Simulation summary

Task: estimate the r²SCAN result for ScTiCu4GaAl (P4/mmm, #123).
Answer: quadrupole coupling size (Ti) 6.48 MHz, highest NQR line (Ti) 1.39 MHz, field gradient Vzz (Cu) 0.30 ×10²¹ V/m², field gradient's asymmetry (Cu) 0.39, quadrupole coupling size (Cu) 1.57 MHz and highest NQR line (Cu) 0.805 MHz

Q: What does r²SCAN give for Nb2VSn (P42/mmc, #131)?
A: The quadrupole coupling size (V) is 0.546 MHz, the highest NQR line (V) is 0.117 MHz, the field gradient Vzz (Sn) is 4.14 ×10²¹ V/m² and the field gradient's asymmetry (Sn) is 0.65.

Q: What does r²SCAN give for ScMn2Pd5 (I4/mmm, #139)?
A: The quadrupole coupling size (Mn) is 14.9 MHz and the highest NQR line (Mn) is 4.47 MHz.

Q: What does r2SCAN+rVV10 give for SrLaGaS4 (P21/m, #11)?
A: The quadrupole coupling size (La) is 54.4 MHz, the highest NQR line (La) is 10.7 MHz, the field gradient Vzz (Ga) is -1.82 ×10²¹ V/m², the field gradient's asymmetry (Ga) is 0.13, the quadrupole coupling size (Ga) is 7.51 MHz and the highest NQR line (Ga) is 3.77 MHz.

Task: estimate the r²SCAN result for HfTaRu2 (P4/mmm, #123).
Answer: quadrupole coupling size (Ta) 32.9 MHz, highest NQR line (Ta) 7.06 MHz, field gradient Vzz (Ru) 0.75 ×10²¹ V/m², field gradient's asymmetry (Ru) 0.00, quadrupole coupling size (Ru) 8.34 MHz and highest NQR line (Ru) 2.50 MHz

Q: What does r²SCAN give for TiTaCrRh (P4mm, #99)?
A: The quadrupole coupling size (Ta) is 182 MHz, the highest NQR line (Ta) is 39.1 MHz, the field gradient Vzz (Cr) is 3.59 ×10²¹ V/m², the field gradient's asymmetry (Cr) is 0.00, the quadrupole coupling size (Cr) is 13.0 MHz and the highest NQR line (Cr) is 6.52 MHz.

Task: estimate the r2SCAN+rVV10 result for C2H4AlCl4Cu (Pna21, #33).
Answer: quadrupole coupling size (Al) 4.58 MHz and highest NQR line (Al) 1.23 MHz

Q: What does r²SCAN give for Sc3MgZn (Cmcm, #63)?
A: The quadrupole coupling size (Zn) is 0.977 MHz and the highest NQR line (Zn) is 0.291 MHz.